{"compound": "SmNi2Sb2", "space_group": "P4/nmm, #129", "method": "r²SCAN", "interband ε2 (0.5 eV)": 51, "interband ε2 (0.75 eV)": 48, "interband ε2 (1 eV)": 26, "interband ε2 (1.25 eV)": 21, "interband ε2 (1.5 eV)": 19, "interband ε2 (2 eV)": 18}
{"compound": "Li3Cr2NpS6", "space_group": "C2/m, #12", "method": "r²SCAN", "mean Bader basin volume (Li) [Å³]": 3.7, "mean Bader basin volume (Cr) [Å³]": 10.0, "mean Bader basin volume (Np) [Å³]": 19.4, "mean Bader basin volume (S) [Å³]": 26.8}
{"compound": "SrPt2Ge", "space_group": "Pnma, #62", "method": "r²SCAN", "permittivity at 633 nm (ε1)": 5.0, "permittivity at 633 nm (ε2)": 16}
{"compound": "Y5TeSe5", "space_group": "C2/m, #12", "method": "r2SCAN+rVV10", "permittivity at 633 nm (ε1)": 0.72, "permittivity at 633 nm (ε2)": 1.6}
{"compound": "Hf3TiRu2", "space_group": "P4/mmm, #123", "method": "r²SCAN", "nearest neighbours (Hf–Ru) [Å]": 2.80, "nearest neighbours (Hf–Ti) [Å]": 2.96}
{"compound": "ScGaS2", "space_group": "P63/mmc, #194", "method": "r²SCAN", "field gradient Vzz (Sc) [×10²¹ V/m²]": 0.05, "field gradient's asymmetry (Sc)": 0.00, "quadrupole coupling size (Sc) [MHz]": 0.264, "highest NQR line (Sc) [MHz]": 0.057, "field gradient Vzz (Ga) [×10²¹ V/m²]": -1.35, "field gradient's asymmetry (Ga)": 0.00}
{"compound": "Mg3Ir2Si", "space_group": "Fd-3m, #227", "method": "r²SCAN", "states at the Fermi level [per eV per atom]": 0.28}
{"compound": "CsTlZrCl6", "space_group": "P-31c", "method": "r2SCAN+rVV10", "quadrupole coupling size (Cl) [MHz]": 10.5, "highest NQR line (Cl) [MHz]": 5.36}
{"compound": "Ti2AuAl", "space_group": "P4/mmm", "method": "r²SCAN", "colour CIELAB (L*)": 74, "colour CIELAB (a*)": 4, "colour CIELAB (b*)": 2, "colour CIELAB (C*)": 5}
{"compound": "AgMnBr6", "space_group": "C2/m, #12", "method": "r2SCAN+U+rVV10", "volume [Å³/atom]": 28.9}
{"compound": "MgIrSn3", "space_group": "C2/m", "method": "r²SCAN", "mean Bader charge (Mg) [e]": 1.56, "mean Bader charge (Ir) [e]": -1.85, "mean Bader charge (Sn) [e]": 0.10}
{"compound": "pentahydrite (MgSO4·5H2O)", "method": "r2SCAN+rVV10", "gap slope with pressure [meV/GPa]": 141, "computed gap slope with log volume [eV]": -5.64, "computed least direct gap slope with log volume [eV]": -6.05, "hydrostatic bulk modulus [GPa]": 40.1}
{"compound": "RbBeSnCl5", "space_group": "C2/c, #15", "method": "r2SCAN+rVV10", "mean Bader basin volume (Rb) [Å³]": 28.9, "mean Bader basin volume (Be) [Å³]": 1.9, "mean Bader basin volume (Sn) [Å³]": 22.7, "mean Bader basin volume (Cl) [Å³]": 34.1}
{"compound": "K2Zn(NH2)4 (potassium amidozincate)", "space_group": "P-1, #2", "method": "HSE", "computed band gap [eV]": 3.53}
{"compound": "Li4O(CO3)", "space_group": "Cm, #8", "method": "r²SCAN", "electron density of states mass [m_e]": 1.1, "effective density of conduction states at 300 K [per cm³]": 2.8e+19, "distance to the next conduction band [eV]": 0.52, "hole mass [m_e]": 2.9, "hole density of states mass [m_e]": 14, "effective density of valence states at 300 K [per cm³]": 1.3e+21}
{"compound": "CsCo2PdBr8", "space_group": "R-3, #148", "method": "r2SCAN+U+rVV10", "effective density of valence states at 300 K [per cm³]": 4.1e+19, "distance to the next valence band of its spin [eV]": 0.36, "distance to the valence top of the other spin [eV]": 0.41}
{"compound": "La4PN2Te2", "space_group": "C2/m", "method": "r2SCAN+rVV10", "mean Bader basin volume (La) [Å³]": 22.3, "mean Bader basin volume (P) [Å³]": 30.5, "mean Bader basin volume (N) [Å³]": 16.8, "mean Bader basin volume (Te) [Å³]": 44.2}
{"compound": "BaBAsS4", "space_group": "Pnma, #62", "method": "HSE", "computed band gap [eV]": 3.34}
{"compound": "Ta2V3Fe", "space_group": "R-3m, #166", "method": "r²SCAN", "states at Fermi level with spin-orbit coupling [per eV per atom]": 0.81, "cohesive energy with spin-orbit coupling [eV/atom]": 5.74}
{"compound": "Sr6Sn2ON", "space_group": "Fm-3m, #225", "method": "r2SCAN+rVV10", "states at the Fermi level per eV per atom of its element (Sr 4d)": 0.33, "states at the Fermi level per eV per atom of its element (Sn 5s)": 0.005, "states at the Fermi level per eV per atom of its element (Sn 5p)": 1.39, "states at the Fermi level per eV per atom of its element (O 2p)": 0.024, "states at the Fermi level per eV per atom of its element (N 2p)": 0.077}
{"compound": "Sc8RuIr2", "space_group": "C2/m", "method": "r²SCAN", "nearest neighbours (Sc–Ir) [Å]": 2.61, "nearest neighbours (Sc–Ru) [Å]": 2.73}
{"compound": "Y2Rh4GaSi3", "space_group": "P-4m2, #115", "method": "r²SCAN", "mean Bader basin volume (Y) [Å³]": 14.7, "mean Bader basin volume (Rh) [Å³]": 20.7, "mean Bader basin volume (Ga) [Å³]": 13.7, "mean Bader basin volume (Si) [Å³]": 13.6}
{"compound": "Li2BeBr4", "space_group": "I-42m, #121", "method": "r2SCAN+rVV10", "electron density of states mass [m_e]": 0.39, "effective density of conduction states at 300 K [per cm³]": 6e+18, "distance to the next conduction band [eV]": 0.53, "hole mass [m_e]": 1.6, "hole density of states mass [m_e]": 1.5, "effective density of valence states at 300 K [per cm³]": 4.5e+19}
{"compound": "CsPbPSe4", "space_group": "Pnma, #62", "method": "r2SCAN+rVV10", "remark": "elastically unstable", "elastic constant (C11) [GPa]": 34.4, "elastic constant (C12) [GPa]": 10.1, "elastic constant (C13) [GPa]": 15.2, "elastic constant (C22) [GPa]": 47.4, "elastic constant (C23) [GPa]": 9.9, "elastic constant (C33) [GPa]": 23.3}